According to PET-OMat-S (machine-learned potential), the point defect P_N (site 5 of 6) in Zn₃Al₂Zr₃N₈ [Cm, No. 8] (1 out of 16) has a substitutional energy of 0.77 eV.
At the PET-OMAD-S (machine-learned potential) level, Mo substituting for Ti (next to 6 Al, 2 Cu and 4 Ti) in Ti6CuAl5 [Cmmm] (1 in 18) shows a substitutional energy of 0.23 eV.
At the AM05 level, the point defect La_Ca in CaC₆ [P6₃/mmc, No. 194] (1 out of 8) (remark: doubtful: it includes the strain energy of another functional's geometry) shows a substitutional energy of -0.29 eV.
According to rVV10, Ca substituting for Mg in wurtzite MgSe [P63mc] (1 in 18) (remark: doubtful: it includes the strain energy of another functional's geometry) has a substitutional energy of -0.83 eV.
According to MACE-MPA-0 (machine-learned potential), the point defect O_N in YTaN₂ [R3̄m, No. 166] (1 out of 14) has a substitutional energy of -1.71 eV.
At the DFT-r2SCAN level, the point defect Ge_C (next to 6 Cr) in TaCrGaC [P3̄m1, No. 164] (1 out of 8) (remark: doubtful: the cells may be in different spin or electronic states, so their differences needn't come from the stated change) shows a substitutional energy of 1.16 eV.
At the r2SCAN+rVV10 level, Sb substituting for Te (site 1 of 4) in WSTe [P1] (1 in 8) shows a substitutional energy of 1.09 eV.
According to DFT (LDA), substitutional vanadium on the Nb site in Nb₃S₄ [P6₃/m, No. 176] (1 out of 12) (remark: doubtful: it includes the strain energy of another functional's geometry) has a substitutional energy of 0.45 eV.